Crystal & Space group & System & Method & Specific surface energy [J m⁻²] \\
\hline
NaIrSeS & P3m1, #156 & (11-20) surface plane & r2SCAN+rVV10 & 1.28 \\
CaPbMgTe3 & P3m1, #156 & (11-20) surface plane & r2SCAN & 0.48 \\
Ta3MoNi2 & Fmm2 & (010) surface, no spin & r2SCAN & 2.90 \\
Co2GaAl & Fm-3m, #225 & (331) surface plane & r2SCAN & 2.22 \\
Ti6Ru6OsAl & R-3m, #166 & (11-23) surface plane & r2SCAN & 3.03 \\
Li3I2Br & Cmc21 & (010) surface & r2SCAN+rVV10 & 0.23 \\
Na15Mg4Al7Sn4O30 & C2, #5 & (001) surface plane & r2SCAN & 1.31 \\
Sc7Pd39BeSn8Si & Imm2 & (101) surface & PBEsol & 1.60 \\